Computed values

- ScMo5 [Cmmm], neutral antisite Sc on the Mo sublattice (ScMo) (next to 6 Mo and 2 Sc), supercell size: 36 atoms, chemical potential limit: Sc-rich: SevenNet-0 (machine-learned potential) formation energy E_f -0.11 eV
- ordered Ga0.625Al0.375Se0.5S0.5 [P3m1], neutral antisite Al on the Ga sublattice (AlGa) (site 2 of 5), 48-atom supercell, elemental reference states: MACE-MPA-0+D3(BJ) (machine-learned potential) formation energy E_f -0.20 eV
- Ca2Cu4GaSi3 [P-4m2], neutral missing Ca atom (VCa), 30-atom supercell, elemental reference states: mBEEF (remark: doubtful: it includes the strain energy of another functional's geometry) formation energy E_f 3.61 eV
- Au9Ag2Sn [P4/mmm], neutral Ag-on-Au antisite (site 3 of 4), 24-atom cell, from the pure elements: vdW-DF3-opt2 (remark: doubtful: it includes the strain energy of another functional's geometry) formation energy E_f -0.08 eV
- ordered Ga0.5Al0.5P0.75Sb0.25 [C2], neutral antisite Sb on the Al sublattice (SbAl), 32-atom supercell, elemental reference states: TPSS (remark: doubtful: it includes the strain energy of another functional's geometry) formation energy E_f 2.59 eV
- HfTi2C3 [I4/mmm], neutral missing C atom (VC) (next to 4 Hf and 2 Ti), 30-atom supercell, elemental reference states: r2SCAN+D3(BJ)+SOC formation energy E_f 1.16 eV
- VCuAl [I4mm], neutral H interstitial (H_i), 27-atom supercell, elemental reference states: DFT (PBEsol) formation energy E_f -0.16 eV
- MgZrCu4 [F-43m], neutral antisite Mg on the Zr sublattice (MgZr), 24-atom supercell, elemental reference states: optB88-vdW (remark: doubtful: it includes the strain energy of another functional's geometry) formation energy E_f -0.11 eV
- CuInTe2 [R3m], neutral In vacancy, 28-atom cell, from the pure elements: DFT (PBEsol) formation energy E_f 1.05 eV
- Hf2Ta2C3 [P-1], neutral Hf self-interstitial (Hf_i), 35-atom supercell, elemental reference states: hybrid DFT (HSE06) (remark: doubtful: it includes the strain energy of another functional's geometry) formation energy E_f 8.44 eV
- Sr4Zn3Si [Pmm2], neutral Zn vacancy (site 3 of 3), 32-atom cell, from the pure elements: DFT (PBEsol) formation energy E_f 0.67 eV
- ZrNbRu2 [Fm-3m], neutral antisite Zr on the Ru sublattice (ZrRu), 32-atom supercell, elemental reference states: BEEF-vdW (remark: doubtful: it includes the strain energy of another functional's geometry) formation energy E_f 0.73 eV